Within r²SCAN, an In atom (neighbours O at 2.02, 2.12 and 2.14 Å; H at 1.75 Å; nearest metal Zn at 2.97 Å; 1.75 Å from the defect) at an O vacancy holding one H (charge +1; as H on metal; the missing O was bonded to 2 In and 1 Zn; nearest metals In at 2.1 Å, Zn at 2.5 Å, In at 2.6 Å, Zn at 2.9 Å and Zn at 3.7 Å) in low-density amorphous InGaZnO₄ (4.75 g/cm³) (remark: such values missed their lab check, which had only other elements; a learned potential made the glass) is found to have a ¹¹⁵In quadrupolar coupling constant C_Q of -405 MHz and a ηQ of 0.35.